Simulation summary

GGA-PBEsol gives LiSbS2 (R-3m) (uniaxially strained by -1% along [11-20]) a calculated band gap of 0.87 eV.
PBEsol+D3 gives AlIn2Cu3O6 (C2/m) (+4.5% strain along [001], no Poisson relaxation) a calculated band gap of 0.40 eV.